When the Cu_Zn–Vac_Zn complex in zincite (zinc oxide) (-2 charge state, S = 1/2, symmetry close to Cs) is calculated with PBEsol on HSE06 geometries, the summed spin population Σρ(Cu) is 0.55 electrons, the summed spin population Σρ(O) is 0.41 electrons and the summed spin population Σρ(Zn) is 0.04 electrons.